DFT results

Compound & Symmetry & Case & Theory & Remark & Result \\
\hline
La3InC & Pm-3m & - & GGA-PBE & - & density of states within about 0.2 eV of the Fermi energy 0.722 states/eV per atom \\
tetragonal HgMg$_2$O$_4$Zn & #99 & - & r²SCAN & doubtful & density of states within about 0.2 eV of the Fermi energy 0.027 states/eV per atom \\
CGePbTe & - & isolated sheet, strained +1% along both in-plane axes & GGA-PBE & - & density of states within about 0.2 eV of the Fermi energy 0.231 states/eV per atom; strain energy 3.199 meV per atom; mean in-plane stress (σ$_{xx}$ + σ$_{yy}$)/2 (negative in compression) 2.150 N/m \\
NbS$_2$Se$_2$Sn & - & isolated sheet & WC & - & density of states within about 0.2 eV of the Fermi energy 0.457 states/eV per atom \\
TiSeTe & - & sheet, -1% uniaxial strain along a shortest lattice vector & GGA-PBE & - & density of states within about 0.2 eV of the Fermi energy 0.431 states/eV per atom; strain energy 0.847 meV per atom; uniaxial stress (tension positive) -0.518 N/m \\
rhombohedral Au$_4$Co$_2$Fe & #166 & - & GGA-PBEsol & - & density of states within about 0.2 eV of the Fermi energy 1.070 states/eV per atom; spin polarisation in the vicinity of the Fermi level -72.84 %; largest atomic spin magnetic moment 2.811 μ_B \\
monoclinic Au$_2$CoNiSn$_4$ & #12 & - & SCAN & - & density of states within about 0.2 eV of the Fermi energy 0.458 states/eV per atom \\
orthorhombic CoMnNi$_5$Pd & #25 & - & GGA-PBE & - & density of states within about 0.2 eV of the Fermi energy 1.265 states/eV per atom; spin polarisation in the vicinity of the Fermi level -43.67 %; largest atomic spin magnetic moment 3.043 μ_B \\
trigonal C$_4$Nb$_3$Ti$_3$ & #164 & - & r²SCAN & - & density of states within about 0.2 eV of the Fermi energy 0.433 states/eV per atom \\
TaRhCo2 & P4/mmm & - & r2SCAN+rVV10 & - & density of states within about 0.2 eV of the Fermi energy 0.631 states/eV per atom; mean carrier speed at the Fermi energy 3.617 10⁵ m/s \\
tetragonal EuIn$_2$Si$_2$ & #99 & +2.4% [001] uniaxial strain & r²SCAN & doubtful & density of states within about 0.2 eV of the Fermi energy 0.403 states/eV per atom; spin polarisation in the vicinity of the Fermi level 61.85 % \\
orthorhombic AgAs$_2$ & #58 & - & GGA-PBE & - & density of states within about 0.2 eV of the Fermi energy 0.262 states/eV per atom \\
SnPbGe2 & P-4m2 & - & LDA (VWN) & - & density of states within about 0.2 eV of the Fermi energy 0.117 states/eV per atom \\
InAu2Sb3 & P3m1 & at 1.5 GPa & rSCAN & - & density of states within about 0.2 eV of the Fermi energy 0.468 states/eV per atom \\
CsCl-type RuSi & - & -3% uniaxial deformation along [110], cell otherwise fixed & GGA-PBEsol & doubtful & density of states within about 0.2 eV of the Fermi energy 0.118 states/eV per atom \\
hexagonal NSc$_3$Se$_3$ & #189 & - & DFT-LDA & - & density of states within about 0.2 eV of the Fermi energy 0.077 states/eV per atom \\
WTiS2Te2 & P-6m2 & at 6 GPa & PBE+D3(BJ) & - & density of states within about 0.2 eV of the Fermi energy 0.464 states/eV per atom; spin polarisation in the vicinity of the Fermi level 18.28 %; largest atomic spin magnetic moment 0.291 μ_B \\
InGaNSb & Pmm2 & - & GGA-PBEsol & doubtful & density of states within about 0.2 eV of the Fermi energy 0.300 states/eV per atom \\
ZrTaC2 & Pmm2 & +0.5% biaxial strain in the (010) plane & GGA-PBE & - & density of states within about 0.2 eV of the Fermi energy 0.677 states/eV per atom; mean carrier speed at the Fermi energy 3.126 10⁵ m/s; strain energy 1.038 meV per atom; ⟨σ$_∥$⟩ (tension positive) 2.685 GPa \\
orthorhombic MoW & #67 & - & GGA-PBE & - & density of states within about 0.2 eV of the Fermi energy 0.548 states/eV per atom; mean carrier speed at the Fermi energy 7.379 10⁵ m/s \\
cubic ErS & #225 & - & r²SCAN & not the ground state & density of states within about 0.2 eV of the Fermi energy 3.550 states/eV per atom; mean carrier speed at the Fermi energy 0.698 10⁵ m/s; spin polarisation in the vicinity of the Fermi level -93.11 %; largest atomic spin magnetic moment 2.439 μ_B \\
ScRuB & P-62m & - & GGA-PBE & - & density of states within about 0.2 eV of the Fermi energy 0.772 states/eV per atom \\
monoclinic CN$_2$Ta$_2$Ti & #6 & - & DFT-LDA & - & density of states within about 0.2 eV of the Fermi energy 0.412 states/eV per atom \\
MnCoPd3Cu3 & P-4m2 & - & GGA-PBEsol & - & density of states within about 0.2 eV of the Fermi energy 1.097 states/eV per atom; spin polarisation in the vicinity of the Fermi level -69.93 %; largest atomic spin magnetic moment 3.723 μ_B \\